Simulation summary

Formula, Symmetry, System, Method, Remark, Result
monoclinic HfO2, P21/c, "N–N complex (NO–NO), charge +3, at a 3-fold site of O, C1 symmetry, local vibrational mode: the only one, mainly a stretch of N-N", r2SCAN, "its lab check passed, but had no case like this", ¹⁴N → ¹⁵N isotope shift of the harmonic frequency with both defect N atoms substituted -63.5 cm-1
amorphous InGaZnO4 with a low mass density of 4.75 g cm⁻³, -, "O atom (bonded to 1 In and 2 Ga; 3.32 Å from the defect) at an O vacancy (charge +2; the missing O was bonded to 3 In and 1 Ga; nearest metals In at 2.4 Å, In at 2.6 Å, Ga at 2.7 Å, In at 3.0 Å and Zn at 3.6 Å)", LAK on r²SCAN geometries, such values missed their lab check; a learned potential made the glass; the structure isn't a minimum in HSE06; includes a lasting rearrangement of the glass, ¹⁷O C_Q 3.40 MHz
Si–Si bond breaking by HF attack on SiH2(OH)-SiH2OH in water (cluster model for Si), -, "microsolvated by 3 extra waters, 1 mol/L etchant, associative route", LC-ωPBE-D3(BJ)/SMD//B3LYP-D4, this method missed its lab check; the change with temperature is unreliable, log10 of the per-bond transition state theory rate in s⁻¹ at 80 °C in 1 M etchant -1.1
stack of monoclinic HfO2(001) between TiN(111) electrodes, -, -, PBEsol, one small model of the interface, number of electrons gained by the electrode per unit interface area from Bader analysis -4.89 per nm²
aqueous reaction CH3C(O)OOH + H8OSi4 (SMILES O[SiH]1[SiH2][SiH2][SiH2]1) → CH3COOH + H8O2Si4 (SMILES O[SiH]1O[SiH2][SiH2][SiH2]1), -, "pure water as a continuum only, non-dissociated solutes at 1 mol/L", LC-ωPBE-D3(BJ)/SMD//B3LYP-D4, checked against only a few measurements, Gibbs free energy of reaction at 25 °C -547.5 kJ mol⁻¹
aqueous complexation of [VO(OH)3] by H2O2 to produce [VO(O2)(OH)(H2O)2], -, "ligand, in any protonation state: peroxide", r²SCAN-D4/SMD//B3LYP-D4 with 12 explicit outer waters, "not checked against measurements, and ωB97M-V/SMD's mean absolute error on binding constants is 1.8 log units", decadic logarithm of Keq at 25 °C 5.3
a-In–Ga–Zn–O with cation ratio In:Ga:Zn = 3:1:2, -, "O atom (bonded to 2 In and 1 Ga; 3.74 Å from the defect) at interstitial H (charge -1; as H on metal; nearest metals Zn at 1.8 Å, In at 1.9 Å, In at 2.8 Å, Zn at 3.1 Å and Ga at 3.3 Å)", r2SCAN, such values missed their lab check; a learned potential made the glass; usually not the lowest form at this charge, ¹⁷O C_Q 5.06 MHz; η (EFG) 0.40
a-SiO2 slab with 4.1 surface OH per nm², -, "reaction O-H* + Ru(PhEt)(Et-chd) → O-Ru(Et-chd)(PhEt·H)* (Ru(PhEt)(Et-chd) = (1-ethyl-1,4-cyclohexadiene)(ethylbenzene)ruthenium), slab cell with a surface area of 1.45 nm²", r²SCAN+rVV10, "this method missed its lab check on barriers; a lower path may exist; an approximate top, which may be no true saddle; one patch of a glass that a learned potential made; the adsorbed and transition states count from slightly different forms of the surface; the slab has a lower form", activation barrier from the adsorbed state 1.25 eV
"clean strained-Si (001) surface (2×1, +1.5% in-plane strain)", -, "reaction AsH3(g) → AsH2* + H* (dissociative adsorption) at the two atoms of one dimer (bare Si and bare Si), lateral cell area of 2.44 nm²", transition-state theory on RPBE//r²SCAN+rVV10, r2SCAN+rVV10 missed its lab check on barriers, "log10 of the surface reaction rate constant in s⁻¹, starting from the adsorbed state, at 800 °C 10.7; log10 of the surface reaction rate constant in s⁻¹, starting from the adsorbed state, at 1000 °C 11.0"
a-In–Ga–Zn–O with cation ratio In:Ga:Zn = 2:2:1, -, "Ga atom (bonded to 4 O; 3.90 Å from the defect) at interstitial H (charge -1; as H on metal; nearest metals In at 1.8 Å, In at 1.9 Å, Ga at 2.7 Å, Ga at 3.2 Å and In at 3.4 Å)", r2SCAN, such values missed their lab check; a learned potential made the glass; usually not the lowest form at this charge, NQCC C_Q for Ga-71 -18.9 MHz; η (EFG) 0.78
hydrogenated amorphous SiCN with 39 atomic percent hydrogen (simulated as Si36N22C28H54), -, "one H2O molecule, most favorable site in one cell, center to nearest glass atom 2.09 Å before insertion, shortest contact after insertion 1.90 Å for H–N", r²SCAN+rVV10, "not checked against measurements; the glass is a bond-switching model; for the intact gas, which may also react with the glass", "solution energy E_sol (gas-phase reference, negative = bound) -0.61 eV; change in zero-point energy on dissolution 0.10 eV"
wurtzite Al0.67Sc0.33N with Mg on 18.8% of the cation sites and compensating vacancies on 6.25% of the N sites, -, "stress-free, one quasi-random Al23Sc16Mg9N45 cell", HSE06, -, c-axis longitudinal acoustic velocity with piezoelectric stiffening 7.71 km s⁻¹
interstitial H in amorphous In-Ga oxide (In:Ga = 2:1), -, mean over samples, HISS + transition-state theory with r²SCAN prefactors, "a learned potential made the glass; the activation energy is too high, to judge by measurements", "base-10 logarithm of the defect diffusivity in cm²/s at 100 °C, Fermi energy at the conduction band edge, with trapping at charge -1 -20.0; base-10 logarithm of the defect diffusivity in cm²/s at 200 °C, Fermi energy at the conduction band edge, with trapping at charge -1 -15.9; base-10 logarithm of the defect diffusivity in cm²/s at 300 °C, Fermi energy at the conduction band edge, with trapping at charge -1 -13.3; base-10 logarithm of the defect diffusivity in cm²/s at 400 °C, Fermi energy at the conduction band edge, with trapping at charge -1 -11.5"
the reaction Mo(CH2CCH2)* → Mo* + CH2CCH2* on Mo(111), -, -, harmonic transition-state theory on rev-vdW-DF2, this method missed its lab check on barriers; the saddle has no imaginary mode on a rigid slab, "log10 of the rate constant of the forward reaction in s⁻¹ at 200 °C 6.3; log10 of the rate constant of the forward reaction in s⁻¹ at 300 °C 7.5; log10 of the rate constant of the forward reaction in s⁻¹ at 400 °C 8.4; log10(k_rev/s⁻¹) at 300 °C, per site at unit coverages 8.9"
the reaction H2* → 2 H* on Si-terminated TaSi2(10-12), -, -, harmonic transition-state theory on optB88-vdW//rev-vdW-DF2, the same calculation in rev-vdW-DF2 missed its lab check on barriers; DFT didn't follow the whole path, "log10 of the rate constant of the forward reaction in s⁻¹ at 200 °C 3.4; log10 of the rate constant of the forward reaction in s⁻¹ at 300 °C 4.6; log10 of the rate constant of the forward reaction in s⁻¹ at 400 °C 5.3; log10(k_rev/s⁻¹) at 300 °C, per site at unit coverages 3.1; log10 of the reactive uptake coefficient per gas-surface collision at T = 300 °C -6.5"
Li + I system (two neutral atoms in free space), -, "spin-polarized (unrestricted), lowest state found", scalar-relativistic r²SCAN, -, expectation value of S² at a separation of 0.1 Å 2.00; expectation value of S² at a separation of 0.125 Å 2.00; expectation value of S² at a separation of 0.15 Å 0.82; expectation value of S² at a separation of 0.2 Å 0.00; expectation value of S² at a separation of 0.25 Å 0.00; expectation value of S² at a separation of 0.3 Å 0.00
gas-phase dissociative ionization e⁻ + As(NMe2)3 → As(NMe2)2⁺ + NMe2 + 2 e⁻, -, -, ωB97M-V//ωB97X-D3(BJ), not checked against measurements, 0 K thermochemical threshold energy 8.29 eV
oxidative reaction of CH3C(O)OOH with the Si–Si linkage of the silicon model cluster Si(OH)2F–SiH3 in aqueous medium, -, "reactants plus 3 explicit H2O, etchant conc. 1 M, multistep oxidative route", r²SCAN-D4/SMD//B3LYP-D4, this method missed its lab check, Δ‡G at 25 °C (greatest increase from the reactants or any preceding local minimum) 36.1 kJ mol⁻¹; log10 of the per-bond transition state theory rate in s⁻¹ at 25 °C in 1 M etchant 6.5
Li2PdAl, F-43m, -, PBEsol, not checked against measurements, ballistic conductance per unit area across the (001) plane 0.947 ×10¹⁵ S/m²; ballistic conductance per unit area across the (110) plane 0.897 ×10¹⁵ S/m²; ballistic conductance per unit area across the (111) plane 0.914 ×10¹⁵ S/m²; average Sharvin conductance per unit area over all plane orientations 0.918 ×10¹⁵ S/m²
amorphous indium-gallium oxide (1:5 In:Ga), -, "O atom (bonded to 3 Ga; 2.64 Å from the defect) at an O vacancy (charge +2; the missing O was bonded to 3 Ga; nearest metals Ga at 2.0 Å, Ga at 2.2 Å, Ga at 2.3 Å, Ga at 3.2 Å and Ga at 3.9 Å)", r2SCAN, "not checked against measurements; a learned potential made the glass; without the cell's charged background, about 0.2 eV higher per unit of positive charge; with the core hole its sign may differ", initial-state O 1s binding energy relative to the average for oxygen in the defect-free film 0.81 eV; initial-state O 1s core-level binding energy shift relative to the same atom in the defect-free structure 0.05 eV
4H-SiC, -, "O–C complex (O(i)–C(i)), 4H polytype, charge +1, Cs symmetry, local vibrational mode: the 3rd highest of 4", PBEsol at r²SCAN's lattice, -, harmonic frequency 1039 cm-1
β-Si3N4, P63/m, "Ge substitutional on N (GeN), charge 0, spin 1/2, on the N site with 3 Si at a mean 1.73 Å, about C3h symmetry, nucleus: Si with 4 N at 1.71 to 1.74 Å, 3.98 Å from the atom with the most spin, mean of 6 alike", PBEsol on HSE06 geometries, this charge is never the stable one, net spin within the atom's Voronoi cell 0.001 electrons
intermediate minimum on the potential energy surface for the gas-phase ligand exchange CrO2Cl2 + BH3 → CrH(O)2Cl + BH2Cl, -, "in the singlet state, with the new bonds and those yet to be cleaved", PBE0-D3(BJ)//ωB97X-D3(BJ), not checked against measurements, ΔH(298 K) relative to separated reactants -54.5 kJ mol⁻¹
zinc-blende AlSb, -, "Sn substitutional on Sb (SnSb), charge state -1", r2SCAN, -, onsite force constant Φii of the tin atom along any direction 9.6 eV/Å²